When the F interstitial at the coincidence interface between tetragonal WSi₂(110) and Ta-terminated TaN(0001) (WC structure) (Γ = 1/0.71 atoms/nm², 4:9 interface supercell, twisted by 0.2°, TaN lattice strained 3.1% and 2.3%) is calculated with r2SCAN (remark: not checked against measurements; an idealized interface, with no sites tried inside the TaN; the host has moments that may be an artifact; the conductor would break within itself first), the free-surface segregation energy from an interstitial site in bulk WSi2 (negative if bound) (solute on the TaN fracture surface) is -8.22 eV.

We ran r2SCAN on interstitial O at the coincidence interface of tetragonal WSi2(110) with Si-terminated 3C-SiC(111) (one solute atom per 0.71 nm², matched at 4:9 surface cells, rotated by 0.2°, SiC strained by -1.7% and -2.5%) (remark: not checked against measurements; an idealized interface, with no sites tried inside the SiC) and found that its free-surface segregation energy from an interstitial site in bulk WSi2 (negative if bound) (solute on the WSi2 fracture surface) is -4.94 eV.